First-principles data

r2SCAN+U gives triclinic CaZnMn<sub>3</sub>Si<sub>5</sub>O<sub>15</sub> [P-1] a 3d orbital population per Zn atom (occupied states) of 9.9, a DOS-weighted average of E − E<sub>VBM</sub> over occupied Zn 3d states of -5.28 eV, a 3d orbital population per Mn atom (occupied states) of 5.2, a DOS-weighted average of E − E<sub>VBM</sub> over occupied Mn 3d states of -2.27 eV, a 3p orbital population per Si atom (occupied states) of 0.9 and a DOS-weighted average of E − E<sub>VBM</sub> over occupied Si 3p states of -5.88 eV.